K5LiSbAs [R3m]
functional: DFT-HSE06
mean electron effective mass: 0.16 electron masses

monoclinic C10H4Br2N4S4 [P2_1/c, no. 14]
functional: TASK
mean electron effective mass: 1.93 electron masses